| crystal | space group | case | functional | result |
|---|---|---|---|---|
| zinc-blende InP | F-43m | interstitial P, charge +1, Cs symmetry, local vibrational mode: the 7th highest of 7 found about its light atoms, in a phonon gap | DFT-r2SCAN | kinetic energy distribution (KED) fraction for the P atom in the defect 0.52; fraction of the mode's kinetic energy on one P atom 2.23 Å from the defect P (larger fraction of 2 such atoms) 0.10; E_kin(atom)/E_kin(mode) for P at 2.23 Å from the defect P (smaller ratio of 2 such atoms) 0.09; fraction of the mode's kinetic energy on a nearby In atom (larger contribution of 2 such atoms) 0.08; fraction of the mode's kinetic energy on a nearby In atom (smaller contribution of 2 such atoms) 0.07; tilt of the defect P atom's oscillation direction away from ⟨111⟩ 17 deg |
| wurtzite GaN | P63mc | B on Ga's site next to interstitial N, charge 0, Cs symmetry, local vibrational mode: the highest of 10, an asymmetric N-N-B stretch | DFT-r2SCAN | kinetic energy distribution (KED) fraction for the N atom in the defect 0.61; modal KE fraction (N neighbor, 1.36 Å from defect N) 0.29; kinetic energy distribution (KED) fraction for the B atom in the defect 0.10; angle between the c axis and the displacement of the defect N atom 58 deg |
| 3C-SiC | F-43m | P–vacancy complex (P_Si–V_Si), 3C polytype, charge -1, Cs symmetry, local vibrational mode: the 2nd highest of 3, mostly of atoms other than the defect's P, in a phonon gap | DFT-r2SCAN | largest single-atom fractional contribution to the mode kinetic energy among the 3 C neighbors 1.85 Å away from the P of the defect 0.32; fraction of the mode's kinetic energy on a C atom 1.85 Å from the defect's P atom (2nd largest fraction among 3 such atoms) 0.23; 3rd largest fractional contribution to the mode kinetic energy among the 3 C neighbors 1.85 Å away from the P of the defect 0.18 |
| baddeleyite (ZrO2) | - | Cl–H complex (Cl_O–H_i), charge -1, at a 3-fold site of O, C1 symmetry, local vibrational mode: the highest of 3 | DFT-r2SCAN | kinetic energy distribution (KED) fraction for the H atom in the defect 0.98 |
| cubic AlAs | - | Si–Te complex (Si_Al–Te_As), charge 0, C3v symmetry, local vibrational mode: the 2nd highest of 3, mostly of atoms other than the defect's Si, 2-fold degenerate, in a phonon gap | DFT-r2SCAN | proportion of the vibrational mode's kinetic energy carried by an Al neighbour 2.93 Å away from the Si of the defect (greater share of 2 such neighbours) 0.19; fraction of the mode's kinetic energy on an Al atom 2.93 Å from the defect's Si (smaller fraction of 2 such atoms) 0.17; fractional contribution to the kinetic energy of the mode from one aluminum atom located 2.94 Å from the defect silicon 0.16; largest single-atom fractional contribution to the kinetic energy of the mode among 3 nearby arsenic atoms 0.06; fraction of the mode's kinetic energy on a nearby As atom (2nd largest contribution among 3 such atoms) 0.05; fractional contribution of a nearby arsenic atom to the kinetic energy of the mode (3rd highest of 3 such contributions) 0.05 |